DFT results

When a (202̄1) slab of Be₅Sc (space group P6/mmm) is calculated with DFT-r2SCAN, the surface energy is 2.50 J/m2.
We ran DFT-PBE on a (001) slab of Co₂SrGe₂ (space group I4/mmm) (alternative slab cut, spin polarization off) and found that its surface energy is 0.98 J/m2.
We ran r²SCAN+rVV10 on a (001) slab of BiIr₂Lu₂ (space group I4/mmm) (another termination) and found that its surface energy is 1.27 J/m2.
When a (211) slab of AcAlO₃ (space group Pm3̄m) (another termination) is calculated with DFT-r2SCAN, the surface energy is 2.77 J/m2.
We ran r²SCAN+rVV10 on a (0001) slab of ScTlS₂ (space group P3̄m1) and found that its surface energy is 0.30 J/m2.
When a (001) slab of AuIr₅Hf₂ (space group P4/mmm) is calculated with DFT-r2SCAN, the surface energy is 2.61 J/m2.
We ran DFT-PBE on a (211) slab of PdSr (space group Pm3̄m) and found that its surface energy is 0.59 J/m2.
We ran DFT-r2SCAN on the (111) surface of A15 Mo3Al (space group Pm-3n) and found that its surface energy is 3.32 J/m2.
When a (110) slab of L12 PbPd₃ is calculated with DFT-r2SCAN, the surface energy is 1.28 J/m2.
When a (311) slab of cesium sodium bismuth chloride (space group Fm3̄m) is calculated with vdW-DF3-opt2, the surface energy is 0.38 J/m2.
We ran r²SCAN+rVV10 on the (0001) surface of TlYTe2 (space group P-3m1) and found that its surface energy is 0.29 J/m2.
We ran r²SCAN+rVV10 on a (101) slab of Pb₂AgSe₆ (space group I4/mcm) and found that its surface energy is 0.45 J/m2.
We ran r²SCAN+rVV10 on a (101̄1) slab of CeBaN₂ (space group P6₃/mmc) (remark: may be polar) and found that its surface energy is 1.43 J/m2.
When the (211) surface of B2 VRu (space group Pm-3m) is calculated with r²SCAN+rVV10, the surface energy is 3.05 J/m2.
When a (101̄4) slab of La₂NSe (space group R3̄m) is calculated with DFT-r2SCAN, the surface energy is 0.59 J/m2.
We ran DFT-PBE on the (101) surface of Au2Be (space group I4/mcm) and found that its surface energy is 0.98 J/m2.
When a (102) slab of SrLiSF (space group P4/nmm) is calculated with DFT-r2SCAN, the surface energy is 0.57 J/m2.
When a (202̄1) slab of InNiLa (space group P6̄2m) (nonmagnetic calculation) is calculated with DFT-r2SCAN, the surface energy is 1.01 J/m2.
We ran DFT-r2SCAN on a (111) slab of Pt₃SmSi (space group P4mm) and found that its surface energy is 1.31 J/m2.
When a (101̄2) slab of BiAuRa (space group P6₃/mmc) is calculated with r²SCAN+rVV10, the surface energy is 0.63 J/m2.
When the (10-10) surface of SrHfS2 (space group P63/mmc) is calculated with DFT-r2SCAN, the surface energy is 0.83 J/m2.
We ran DFT-r2SCAN on a (011̄2) slab of Ti₂Mg₃O₅ (space group R3̄m) and found that its surface energy is 1.61 J/m2.
We ran DFT-r2SCAN on a (010) slab of CuPt₂Ba₂ (space group Cmce) and found that its surface energy is 0.46 J/m2.
When a (011̄3) slab of BaK₂Te₂ (space group P3̄m1) is calculated with r²SCAN+rVV10, the surface energy is 0.30 J/m2.